Simulation summary

the reaction Ru(C2H5)Cp(CO)2* → Ru(C2H5)Cp(CO)* + CO* on Ru(0001) precovered with 5.0 C2H5 per nm², 1.59 nm² cell / harmonic transition-state theory on RPBE//rev-vdW-DF2 (remark: the layer rearranges into a higher form than its reference, and a lower one may exist; the search may have missed a lower arrangement of the layer; may be too fast, as any rise to the separated fragments isn't counted; the reactant is unbound in this method, so this means little) / log10 k_fwd (s⁻¹) at 200 °C 7.7 / log10 k_fwd (s⁻¹) at 300 °C 8.7 / log10 k_fwd (s⁻¹) at 400 °C 9.4
antipolar Pbca-Hf0.5Zr0.5O2 with 6.25% of the host cations replaced by lanthanum and 1.56% of the oxygen sites left vacant to compensate, lattice-matched to the polar phase's (001) plane under +2% biaxial strain, own minimum-energy orientation, cation disorder from a single Hf15Zr15La2O63 SQS / HSE06 on r2SCAN+rVV10 geometries (remark: not checked against measurements) / energy above the polar Pca2_1 film -6.8 meV per formula unit
gaseous CH2FCH2, name: 2-fluoroethyl radical / ωB97M-V//ωB97X-D3(BJ) / F 2p contribution to the orbital occupied by the extra electron in the fragmented anion 87 % / C 2p contribution to the orbital occupied by the extra electron in the fragmented anion 7 % / root-mean-square (RMS) radius of the attached electron's orbital in the fragmented anion 1.3 angstrom
0°-aligned BN/BN bilayer (bottom layer Ab, top layer Bc), anion sites in capitals, lowest plane first, at a biaxial strain of +4% / DFT-LDA (remark: not checked against measurements) / VBM relative to the vacuum level above -6.100 eV / conduction band minimum relative to the top vacuum level -2.012 eV